Calculated properties

Task: estimate the HSE06 with spin–orbit coupling result for free carriers (electrons) in CN4Sr4 in Pnma.
Answer: absolute Seebeck coefficient S(T = 300 K) at doping level N = 1e+18 cm⁻³ -392 uV/K, absolute Seebeck coefficient S(T = 300 K) at doping level N = 1e+19 cm⁻³ -202 uV/K and absolute Seebeck coefficient S(T = 300 K) at doping level N = 1e+20 cm⁻³ -66 uV/K

Q: What does r2SCAN with spin–orbit coupling give for holes in In3S6Sb in P21/m?
A: The absolute Seebeck coefficient S(T = 300 K) at doping level N = 1e+18 cm⁻³ is 624 uV/K, the absolute Seebeck coefficient S(T = 300 K) at doping level N = 1e+19 cm⁻³ is 426 uV/K, the absolute Seebeck coefficient S(T = 300 K) at doping level N = 1e+20 cm⁻³ is 229 uV/K and the absolute Seebeck coefficient S(T = 300 K) at doping level N = 1e+21 cm⁻³ is 68 uV/K.

Task: estimate the HSE06 with spin–orbit coupling result for holes in Bi3O16V4Y in C222.
Answer: absolute Seebeck coefficient S(T = 300 K) at doping level N = 1e+18 cm⁻³ 640 uV/K, absolute Seebeck coefficient S(T = 300 K) at doping level N = 1e+19 cm⁻³ 442 uV/K, absolute Seebeck coefficient S(T = 300 K) at doping level N = 1e+20 cm⁻³ 248 uV/K and absolute Seebeck coefficient S(T = 300 K) at doping level N = 1e+21 cm⁻³ 71 uV/K

Task: estimate the HSE06 with spin–orbit coupling result for electrons in Cs3ZnH5 in I4/mcm.
Answer: absolute Seebeck coefficient S(T = 300 K) at doping level N = 1e+18 cm⁻³ -575 uV/K, absolute Seebeck coefficient S(T = 300 K) at doping level N = 1e+19 cm⁻³ -377 uV/K, absolute Seebeck coefficient S(T = 300 K) at doping level N = 1e+20 cm⁻³ -182 uV/K and absolute Seebeck coefficient S(T = 300 K) at doping level N = 1e+21 cm⁻³ -52 uV/K

Task: estimate the r2SCAN with spin–orbit coupling result for free carriers (electrons) in AuNbO8P2 in C2/m.
Answer: absolute Seebeck coefficient S(T = 300 K) at doping level N = 1e+18 cm⁻³ -576 uV/K, absolute Seebeck coefficient S(T = 300 K) at doping level N = 1e+19 cm⁻³ -378 uV/K, absolute Seebeck coefficient S(T = 300 K) at doping level N = 1e+20 cm⁻³ -185 uV/K and absolute Seebeck coefficient S(T = 300 K) at doping level N = 1e+21 cm⁻³ -84 uV/K

Task: estimate the r2SCAN with spin–orbit coupling result for free carriers (electrons) in AgAsIn2S2 in I-4m2 (remark: The undoped crystal's own electrons and holes change the coefficient by 10 μV/K or more up to 10¹⁸ per cm³ at 600 K and up to 10¹⁹ at 900 K, and the second set's often at heavier doping and lower temperature too. Those values hang on the gap, and on giving electrons and holes the same relaxation time. r2SCAN usually makes a gap too narrow. HSE06 gives these bands a gap of 0.77 eV).
Answer: absolute Seebeck coefficient S(T = 300 K) at doping level N = 1e+18 cm⁻³ -163 uV/K and absolute Seebeck coefficient S(T = 300 K) at doping level N = 1e+19 cm⁻³ -58 uV/K

Q: What does r2SCAN with spin–orbit coupling give for holes in Nb2S9 in P-1 (remark: The undoped crystal's own electrons and holes change the coefficient by 10 μV/K or more up to 10¹⁸ per cm³ at 900 K, and the second set's often at heavier doping and lower temperature too. Those values hang on the gap, and on giving electrons and holes the same relaxation time. r2SCAN usually makes a gap too narrow. HSE06 gives these bands a gap of 2.04 eV)?
A: The absolute Seebeck coefficient S(T = 300 K) at doping level N = 1e+18 cm⁻³ is 633 uV/K, the absolute Seebeck coefficient S(T = 300 K) at doping level N = 1e+19 cm⁻³ is 435 uV/K, the absolute Seebeck coefficient S(T = 300 K) at doping level N = 1e+20 cm⁻³ is 242 uV/K and the absolute Seebeck coefficient S(T = 300 K) at doping level N = 1e+21 cm⁻³ is 62 uV/K.

Q: What does r2SCAN with spin–orbit coupling give for electrons in Sr3Al2WO9 in P-3m1?
A: The absolute Seebeck coefficient S(T = 300 K) at doping level N = 1e+18 cm⁻³ is -552 uV/K, the absolute Seebeck coefficient S(T = 300 K) at doping level N = 1e+19 cm⁻³ is -358 uV/K, the absolute Seebeck coefficient S(T = 300 K) at doping level N = 1e+20 cm⁻³ is -194 uV/K and the absolute Seebeck coefficient S(T = 300 K) at doping level N = 1e+21 cm⁻³ is -126 uV/K.